{"compound": "LaRuZnB2", "space_group": "No. 119", "method": "r²SCAN", "energy of formation [eV per atom]": -0.2}